| Crystal | Space group | Case | Theory | Remark | O 1s EB(defective) − EB(pristine) in the initial-state picture for an atom 3.9 Å from the defect centre [eV] | O 1s EB(defective) − EB(pristine) in the initial-state picture for an atom 4.0 Å from the defect centre [eV] | O 1s EB(defective) − EB(pristine) in the initial-state picture for an atom 4.1 Å from the defect centre [eV] | O 1s EB(defective) − EB(pristine) in the initial-state picture for an atom 6.2 Å from the defect centre [eV] |
|---|---|---|---|---|---|---|---|---|
| monoclinic zirconia | P21/c | carbon-on-oxygen substitution complexed with a chlorine-on-oxygen substitution, charge state +3, at the O site coordinated by 3 Zr at 2.05–2.16 Å | r2SCAN meta-GGA | such values missed their lab check | 0.31 | 0.72 | 0.31 | 0.67 |